{"compound": "In2TaAsO8", "space_group": "Cmmm, no. 65", "system": "on the lattice of Ga2TaAsO8", "method": "r²SCAN", "remark": "without LO-TO splitting", "highest-frequency Γ mode without LO–TO splitting [cm⁻¹]": 997}
{"compound": "Ba2AlNbO6", "space_group": "Fm-3m, no. 225", "system": "at 1.5 GPa", "method": "r²SCAN", "remark": "without LO-TO splitting", "highest-frequency Γ mode without LO–TO splitting [cm⁻¹]": 770}
{"compound": "Li2HgI4", "space_group": "P-42m, no. 111", "method": "DFT-LDA", "remark": "without LO-TO splitting", "highest-frequency Γ mode without LO–TO splitting [cm⁻¹]": 338}
{"compound": "Ti5Rh3", "space_group": "P4/mmm, no. 123", "method": "GGA-PBEsol", "remark": "without LO-TO splitting", "highest-frequency Γ mode without LO–TO splitting [cm⁻¹]": 317}
{"compound": "In2B2PSbAs2", "space_group": "Pm, no. 6", "method": "r²SCAN", "remark": "doubtful: the k-mesh, or the interpolation on it, may be too coarse; without LO-TO splitting", "highest-frequency Γ mode without LO–TO splitting [cm⁻¹]": 603}
{"compound": "Sr4BaS5", "space_group": "I4/mmm, no. 139", "method": "r²SCAN", "remark": "without LO-TO splitting", "highest-frequency Γ mode without LO–TO splitting [cm⁻¹]": 267}
{"compound": "Si5Se7", "space_group": "C2/m, no. 12", "method": "r²SCAN", "remark": "doubtful: it relaxed to a cell whose proportions differ from the given one's by over 8%; without LO-TO splitting", "highest-frequency Γ mode without LO–TO splitting [cm⁻¹]": 391}
{"compound": "CoRu7", "space_group": "Fm-3m, no. 225", "method": "GGA-PBEsol", "remark": "without LO-TO splitting", "highest-frequency Γ mode without LO–TO splitting [cm⁻¹]": 220}
{"compound": "Na2ZrO3", "space_group": "C2/c, no. 15", "method": "r²SCAN+D3(BJ)", "remark": "without LO-TO splitting", "highest-frequency Γ mode without LO–TO splitting [cm⁻¹]": 724}
{"compound": "Ni3S", "space_group": "Cmcm", "system": "on the lattice of Pd3S", "method": "MACE-MPA-0 (machine-learned potential)", "remark": "without LO-TO splitting", "highest-frequency Γ mode without LO–TO splitting [cm⁻¹]": 326}
{"compound": "CuIn2", "space_group": "R-3m, no. 166", "method": "GGA-PBEsol", "remark": "without LO-TO splitting", "highest-frequency Γ mode without LO–TO splitting [cm⁻¹]": 168}
{"compound": "Ba3La", "space_group": "P-6m2, no. 187", "system": "on the lattice of Ba3Sr", "method": "HISS", "remark": "without LO-TO splitting", "highest-frequency Γ mode without LO–TO splitting [cm⁻¹]": 73}
{"compound": "Pb2SnSTe2", "space_group": "P3m1", "method": "DFT-LDA", "remark": "without LO-TO splitting", "highest-frequency Γ mode without LO–TO splitting [cm⁻¹]": 180}
{"compound": "Y4RuZn3", "space_group": "P4/mmm, no. 123", "method": "PET-OMat-S (machine-learned potential)", "remark": "without LO-TO splitting", "highest-frequency Γ mode without LO–TO splitting [cm⁻¹]": 190}
{"compound": "CsRbSbF5", "space_group": "Amm2", "system": "-1.6% biaxial strain in the (100) plane", "method": "r²SCAN", "remark": "without LO-TO splitting", "highest-frequency Γ mode without LO–TO splitting [cm⁻¹]": 540}
{"compound": "HgBe5S3Se3", "space_group": "P3m1, no. 156", "method": "GGA-PBEsol", "remark": "without LO-TO splitting", "highest-frequency Γ mode without LO–TO splitting [cm⁻¹]": 626}
{"compound": "ScAg5", "space_group": "P-62m, no. 189", "method": "PET-OMAD-S (machine-learned potential)", "remark": "without LO-TO splitting", "highest-frequency Γ mode without LO–TO splitting [cm⁻¹]": 215}
{"compound": "ScCuSi", "space_group": "P63/mmc, no. 194", "system": "-0.8% biaxial strain in the (0001) plane", "method": "r²SCAN", "remark": "without LO-TO splitting", "highest-frequency Γ mode without LO–TO splitting [cm⁻¹]": 375}
{"compound": "Ta3Nb2", "space_group": "R-3m, no. 166", "system": "on the lattice of Ta3Mo2", "method": "HSE", "remark": "without LO-TO splitting", "highest-frequency Γ mode without LO–TO splitting [cm⁻¹]": 204}
{"compound": "Ti2CSi", "space_group": "Pmc21, no. 26", "method": "PET-MAD-S 1.6 (machine-learned potential)", "remark": "without LO-TO splitting", "highest-frequency Γ mode without LO–TO splitting [cm⁻¹]": 530}
{"compound": "Ni5Au", "space_group": "P4/mmm", "method": "BEEF-vdW", "remark": "without LO-TO splitting", "highest-frequency Γ mode without LO–TO splitting [cm⁻¹]": 256}
{"compound": "Y2RuZn", "space_group": "P4/mmm, no. 123", "method": "MACE-MPA-0 (machine-learned potential)", "remark": "without LO-TO splitting", "highest-frequency Γ mode without LO–TO splitting [cm⁻¹]": 162}
{"compound": "InGaNSb", "space_group": "P21/m", "method": "GGA-PBEsol", "remark": "without LO-TO splitting", "highest-frequency Γ mode without LO–TO splitting [cm⁻¹]": 662}
{"compound": "Mg2Ga2S5", "space_group": "P-3m1, no. 164", "method": "PET-OMAD-S+D3(BJ) (machine-learned potential)", "remark": "without LO-TO splitting", "highest-frequency Γ mode without LO–TO splitting [cm⁻¹]": 462}
{"compound": "NbPt2", "space_group": "Immm, no. 71", "system": "+3% uniaxial strain along [010], other dimensions held", "method": "GGA-PBEsol", "remark": "without LO-TO splitting", "highest-frequency Γ mode without LO–TO splitting [cm⁻¹]": 180}
{"compound": "SrTiSb", "space_group": "I4/mmm, no. 139", "method": "GGA-PBEsol", "remark": "without LO-TO splitting", "highest-frequency Γ mode without LO–TO splitting [cm⁻¹]": 226}
{"compound": "Al3As2Sb", "space_group": "I-4m2, no. 119", "system": "at 6 GPa", "method": "r²SCAN", "remark": "without LO-TO splitting", "highest-frequency Γ mode without LO–TO splitting [cm⁻¹]": 402}
{"compound": "SrGeF6", "space_group": "Fm-3m, no. 225", "method": "BEEF-vdW", "remark": "without LO-TO splitting", "highest-frequency Γ mode without LO–TO splitting [cm⁻¹]": 612}
{"compound": "Sc3Co2Ga", "space_group": "P4/mmm, no. 123", "system": "-3.6% uniaxial strain along [001], other dimensions held", "method": "PET-OMat-S (machine-learned potential)", "remark": "without LO-TO splitting", "highest-frequency Γ mode without LO–TO splitting [cm⁻¹]": 310}
{"compound": "Hf2Ti3NbN6", "space_group": "P-6m2", "method": "GGA-PBEsol", "remark": "without LO-TO splitting", "highest-frequency Γ mode without LO–TO splitting [cm⁻¹]": 689}
{"compound": "ZnIn2Se4", "space_group": "P-42m", "method": "PET-OMAD-S (machine-learned potential)", "remark": "without LO-TO splitting", "highest-frequency Γ mode without LO–TO splitting [cm⁻¹]": 210}
{"compound": "FeAu3", "space_group": "Pmmn, no. 59", "system": "on the lattice of TaAu3", "method": "r²SCAN", "remark": "without LO-TO splitting", "highest-frequency Γ mode without LO–TO splitting [cm⁻¹]": 161}